Calculations on SiH3Cl adsorbed on Ni/Si-terminated NiSi(111) precovered with 1.9 (Cp) per nm² (1.54 nm² cell) with optB88-vdW//rev-vdW-DF2 (remark: the same calculation in rev-vdW-DF2 missed its lab check on clean surfaces; an adsorbed state may be short-lived; the clean surface's cell may differ in width; it binds differently on the clean surface) yield a shift in adsorption energy vs. the clean surface (positive if weaker) of -0.04 eV.

With r2SCAN with a full core hole, we obtain for the mean spectrum of 8 random O atoms in amorphous gallium-zinc oxide (5:1 Ga:Zn) (pristine, quenched model 4, 1 eV broadening, energies calibrated against the measured ZnO peak) (remark: not checked against measurements; a learned potential made the glass) a peak photoabsorption cross section in the single-peaked O K-edge spectrum of 1.08 Mb.

Calculations on CH2OH adsorbed on Ru(10-15) precovered with 1.2 chd per nm² (1.69 nm² cell, chd: 1,3-cyclohexadiene) with rev-vdW-DF2 (remark: this method missed its lab check on clean surfaces; the clean surface's cell may differ in width) yield a shift in adsorption energy vs. the clean surface (positive if weaker) of 0.34 eV.

With r2SCAN+rVV10 on rescaled rev-vdW-DF2 geometries, we obtain for Pd substituted for a single top-layer atom at the (100) face of ferromagnetic Ni (remark: the same calculation in rev-vdW-DF2 missed its lab check on pure metals) a substitution energy of Pd for Ni relative to solid Pd and ferromagnetic bulk Ni of -0.39 eV and an E_segr from a like site at 5.2 Å depth to this site (negative if exothermic) of -0.66 eV.

Calculations on an O atom (neighbours Ga at 1.93 Å (which has 5 O), Ga at 1.95 Å (5 O), In at 2.27 Å (6 O), In at 2.47 Å (6 O)) in amorphous 3:2:1 indium-gallium-zinc oxide (pristine, quenched model 7, 1 eV broadening, energies calibrated against the measured ZnO peak) with LAK with a full core hole on r2SCAN geometries (remark: such values missed their lab check; a learned potential made the glass) yield an O K-edge absorption threshold (taken at a cross-section of 0.25 Mb) of 531.81 eV, a centre of gravity of the oxygen K-edge X-ray absorption spectrum over 528–548 eV of 538.60 eV, an E_peak (O K-edge XAS, peak 1 of 3) of 533.7 eV, an E_peak (O K-edge XAS, 2nd of 3 peaks) of 538.4 eV and an O K-edge XAS peak energy E_peak (3rd of 3) of 541.9 eV.

With r2SCAN+rVV10 on rev-vdW-DF2 geometries, we obtain for an ordered monolayer of the phosphonic acid C18H39O3P (R-PO(OH)2 → RPO3* + H2, R = octadecyl) on bare Au(111) (3.92 molecules per nm², 2 per cell) (remark: this kind of calculation missed its lab check; such changes were mostly too negative; without the herringbone reconstruction) a work function shift ΔΦ on coating of 0.27 eV.

With DFT-HSE06, we obtain for a gallium–arsenic defect pair (Ga_{As}–As_{Ga}) in AsGa (charge -1, spin 1/2, about C3v symmetry, nucleus: As with 1 Ga at 2.49 Å and 3 As at 2.52 to 2.53 Å, part of the defect, 2.52 Å from the atom with the most spin) (remark: this charge is never the stable one; the isotropic part lacks core polarization; in a test radical the isotropic part was over 25% off the all-electron value) a smallest-magnitude principal value of the ⁷⁵As hyperfine tensor of 2009 MHz, a principal HFCC A(⁷⁵As), intermediate in magnitude of 2009 MHz and a largest-magnitude principal value of the ⁷⁵As hyperfine tensor of 2162 MHz.

Calculations on a carbon substitutional on sulfur (C_{S}) in stibnite S3Sb2 in Pnma (4c Wyckoff site, 3 Sb neighbors, mean distance 2.72 Å) with r2SCAN+rVV10 with HSE06 band edges (remark: an unsure finite-size correction) yield a zero-phonon line energy E_ZPL for capture of a hole by the defect with charge +5 of 0.98 eV, a Franck-Condon shift dFC for capture of a hole by a center of charge +5 of 0.54 eV and a crossing-point barrier for nonradiative multiphonon hole capture by the center in charge state +5 of 0.09 eV.

Calculations on an F atom (in F5Mo; bonded to Mo, and to Zn of the surface; F-Mo 2.09 Å, F-surface Zn 1.94 Å) of reacted MoF6 (split into F5MoO (with O from the slab, on Zn) and F (on Zn)) on bare wurtzite ZnO(10-10) surface (adsorbed at a surface density of 0.75 × 10¹⁴ per cm²) with HSE06 ΔSCF on r2SCAN+rVV10 geometries (remark: its lab check passed, but had no case like this; other products may be lower) yield a F 1s BE (vs. E_vac of the adsorbate-free surface, one-point calibration to experiment) of 689.70 eV.

With DFT-r2SCAN, we obtain for rs-GaN with 4.17 cation% Sr and 4.17 cation% Zr (zero external stress, random alloy modelled by one Ga44Sr2Zr2N48 SQS) (remark: not checked against measurements) a lattice constant a of 4.296 Å.

Calculations on an O atom (bonded to 1 Ga and 2 Zn; 3.39 Å from the defect) at interstitial H (charge -1; as H on metal; nearest metals Zn at 1.7 Å, Ga at 1.7 Å, Ga at 2.8 Å, Ga at 3.0 Å and Ga at 3.4 Å) in amorphous gallium-zinc oxide (2:1 Ga:Zn) with LAK on r2SCAN geometries (remark: such values missed their lab check; a learned potential made the glass; usually not the lowest form at this charge) yield an oxygen-17 quadrupolar coupling C_Q of 5.01 MHz.

With DD-PBE0, we obtain for interstitial H at the (101) twin boundary in monoclinic HfO2 (charge +1, GB area of 0.82 nm² per solute atom) (remark: not checked against measurements; no finite-size charge correction) an E_seg at the most stable site, relative to a bulk HfO2 interstitial site (negative = bound) of -0.17 eV.

With DFT-HSE06, we obtain for Sn on Si's site near the interface of SiO2 on the polar faces of 4H-SiC (1.2 Å into the amorphous SiO2 from interface 2, the C face, (000-1), of 4H-SiC against SiO2, at a site bonded to 1 C + 3 O) (remark: one site in one model; its depth differs with its charge; this method missed its lab check) an isotropic C-13 hyperfine coupling of the atom with the most spin at charge state -1 of 123.7 MHz.

With LAK on r2SCAN geometries, we obtain for a Zn atom (bonded to 4 O; 3.80 Å from the defect) at an O vacancy holding two H (charge +2; as one H on metal and a hydroxyl; the missing O was bonded to 1 Ga and 3 Zn; nearest metals Ga at 1.7 Å, Zn at 2.3 Å, Zn at 2.8 Å, Zn at 3.0 Å and Zn at 3.4 Å) in amorphous Ga-Zn oxide (Ga:Zn = 1:2) (remark: such values missed their lab check; a learned potential made the glass) a ⁶⁷Zn NQCC (C_Q) of -17.7 MHz.

With r2SCAN+rVV10//rev-vdW-DF2, we obtain for the Rh(CH2CHCH2)(CO)* → Rh(CH2CHCH2)* + CO* reaction on Si-precovered (15.2 Si/nm²), Si-terminated RhSi(011) of MnP type with axes b < a < c (supercell area of 1.58 nm²) (remark: this method puts whole depositions too far uphill; the surface itself rearranges) a reaction energy at infinite separation of the adsorbed species of -0.16 eV.

Calculations on O trapped at a vacancy in Re in P63/mmc (vacancies in equilibrium, under 1 bar of O2, if no compound forms) with DFT-r2SCAN (remark: not checked against measurements) yield a base-10 logarithm of the solid solubility of oxygen at 100 °C in atoms per matrix atom of -19.8, a base-10 logarithm of the solid solubility of oxygen at 400 °C in atoms per matrix atom of -13.0 and a base-10 logarithm of the solid solubility of oxygen at 800 °C in atoms per matrix atom of -9.7.

With HSE06 ΔSCF on r2SCAN+rVV10 geometries, we obtain for an O atom (in O2Ru; bonded to Ru, and to Si of the surface) of reacted RuO4 (split into O2Ru (on Si) and 2 × O (on Si)) on dimerized Si(100) (2×1) with a monolayer of F, one on each dimer atom (adsorbed at a surface density of 0.85 × 10¹⁴ per cm²) (remark: its lab check passed, but had no case like this; other products may be lower; less sure, as electrons probably drifted into a level that the hole pulls down) an O 1s BE (vs. E_vac of the adsorbate-free surface, one-point calibration to experiment) of 537.11 eV.

With DFT-r2SCAN, we obtain for a Zn atom (bonded to 4 O; 3.49 Å from the defect) at interstitial H (charge +1; as a hydroxyl; nearest metals Zn at 2.4 Å, Zn at 2.6 Å, Zn at 3.1 Å, Ga at 3.1 Å and Zn at 3.1 Å) in amorphous gallium-zinc oxide (1:5 Ga:Zn) (remark: such values missed their lab check; a learned potential made the glass) a ⁶⁷Zn NQCC (C_Q) of 39.8 MHz and a η (EFG) of 0.30.

With DFT-PBEsol, we obtain for the band of the O-H stretch of weakly hydrogen-bonded OH bonded to Si (one mode per cell) at the reacting site after the step O-H* + Si(nPr)(OMe)3 → O-Si(OMe)3* + C3H8 on α-cristobalite SiO2(101) with 4.9 single silanols per nm² (1.6 nm² cell) (remark: not checked against measurements; the product may have lower forms; rough, from few k-points) a per-cell infrared absorption intensity summed over x and y in the surface plane of 470 km/mol.

With RPBE, we obtain for a single B atom adsorbed on W(211) (remark: the same calculation in r2SCAN+rVV10 missed its lab check on barriers; the saddle lies beneath the surface) a hopping diffusion barrier along the second easiest direction of 1.463 eV.

With RPBE//rev-vdW-DF2, we obtain for the reaction SiH3Cl* → SiH2Cl* + H* on Ru/Si-terminated CsCl-type RuSi(110) precovered with 2.1 tmm per nm² (0.97 nm² cell, tmm: trimethylenemethane) (remark: not checked against measurements; it may split as it lands) a reaction energy at infinite separation of the adsorbed species of -0.15 eV.

With r2SCAN+rVV10, we obtain for the band of the C-H stretch of CH3 bonded to Al and Mo (the higher in wavenumber of 2 such; one mode per cell) at the reacting site after the step AlHMe2 → AlMe2* + H* on adsorbate-free Mo(110) (1.1 nm² surface cell) (remark: the product may have lower forms) an average length of the stretching bonds of 1.096 Å and a k∥ (Cartesian, interatomic, along the bond) of 29.9 eV/Å².

Calculations on Co at the coincidence interface of Ir(111) with two sheets of graphene (one solute atom per 0.83 nm², matched at 13:16 surface cells, rotated by 13.9°, graphene strained by -0.5% and -0.5%) with RPBE+D4 (remark: the same calculation in r2SCAN missed its lab check; an idealized interface, with no sites tried inside the graphene) yield a per-solute change in Griffith work of fracture with the solute retained on the graphene surface (Rice-Wang theory, negative if embrittling) of 4.65 eV.

With r2SCAN+rVV10, we obtain for a C atom (in C4F6; bonded to F and 2 C; one of 2 alike) of reacted hexafluorobutadiene (rearranged) on bare anatase TiO2(101) (coverage 0.86 per nm²) (remark: other products may be lower) a r(C-F) of 1.32 Å, a shortest C–C bond length of 1.34 Å, a largest bond length d(C–C) of 1.49 Å and a perpendicular height above the outermost heavy atom of the adsorbate-free substrate of 2.1 Å.

Calculations on an O atom (bonded to 3 In; 2.80 Å from the defect) at interstitial H (charge -1; as a hydroxyl; nearest metals In at 2.6 Å, In at 2.7 Å, In at 2.9 Å, In at 3.2 Å and In at 3.2 Å) in amorphous In2O3 with LAK on r2SCAN geometries (remark: such values missed their lab check; a learned potential made the glass; metals trap two of the electrons, and in HSE06 such forms are almost never as stable as charge +1; includes a lasting rearrangement of the glass) yield an oxygen-17 quadrupolar coupling C_Q of 5.43 MHz.

With r2SCAN + T-matrix and Boltzmann transport, we obtain for an interstitial hydrogen atom (H_{i}) in AlSb (q = +1, n_def = 1 × 10²⁰ cm⁻³, no scattering by free carriers) (remark: this method missed its lab check on dopants that give free carriers; the defect's scattering is probably a little low; rough, as an atom is too loosely held to be harmonic) a lattice thermal conductivity reduction at 300 K of 39 % and a defect contribution to the thermal resistivity at 300 K of 10 m K/kW.

With ωB97M-V//ωB97X-D3(BJ), we obtain for the gas-phase ion-pair formation e⁻ + SiBr(NMe2) → SiBr⁻ + NMe2⁺ (rearranged) + e⁻ (remark: not checked against measurements) a thermochemical threshold at 0 K of 8.55 eV.

Calculations on the model's 3 O atoms bonded to two Al and one Ga in the amorphous Al2O3 in a stack of amorphous Al2O3 on amorphous InGaZnO4 with PBEsol on HSE06 geometries (remark: atoms' shifts narrowly missed their lab check; one small model of the interface) yield a mean initial-state O 1s BE shift vs. the mean line inside the a-Al2O3 of 0.01 eV, a lowest initial-state contribution to the oxygen 1s chemical shift from the mean peak position inside the amorphous Al2O3 of -0.46 eV and a highest initial-state O 1s binding energy shift with respect to the average inside the a-Al2O3 of 0.74 eV.

Calculations on a Ga atom (neighbours O at 1.82, 1.89, 2.00 and 2.20 Å; H at 1.64 Å; nearest metal In at 3.00 Å; 1.64 Å from the defect) at an O vacancy with one H 2.0 Å away (charge -1; as H on metal; the missing O was bonded to 3 In; the metals nearest to the vacant site are In at 1.7 Å, In at 1.7 Å, In at 2.2 Å, Ga at 3.6 Å and Ga at 3.6 Å) in amorphous 3:1:2 indium-gallium-zinc oxide with DFT-r2SCAN (remark: such values missed their lab check; a learned potential made the glass; metals trap two of the electrons, and in HSE06 such forms are almost never as stable as charge +1) yield a NQCC C_Q for Ga-71 of 27.1 MHz and a η (EFG) of 0.51.

Calculations on the reaction CO* → C* + O* on Al/Co-terminated CoAl(110) precovered with 6.6 CO per nm² (0.91 nm² cell) with rev-vdW-DF2 (remark: this method missed its lab check on clean surfaces' barriers; the layer rearranges into a higher form than its reference, and a lower one may exist) yield an Ea from the adsorbed reactant of 1.75 eV, an Ea,rev (from separately adsorbed products) of 1.84 eV and a change in transition-state energy from the clean surface, with both energies relative to the gas of 0.39 eV.

With r2SCAN+rVV10 with HSE06 band edges, we obtain for a molybdenum substitutional on cadmium (Mo_{Cd}) in CdTe a zero-phonon line for electron capture in charge state +2 of 1.02 eV, a Franck-Condon shift dFC for capture of an electron by a center of charge +2 of 0.26 eV, an average phonon energy for electron capture in charge state +2 of 13 meV, a lower limit of the Huang-Rhys parameter for electron capture at q = +2 of 19.4, a classical electron capture barrier for charge state +2 of 0.56 eV and a PL band width W(300 K) for electron capture by the +2 state of 0.28 eV.

With r2SCAN-D4//ωB97X-D3(BJ), we obtain for the gas-phase dissociative ionization e⁻ + GaMe(NMe2)2 → GaMe(NMe2) + NMe2⁺ (rearranged) + 2 e⁻ (remark: not checked against measurements) a thermochemical threshold at 0 K of 8.91 eV.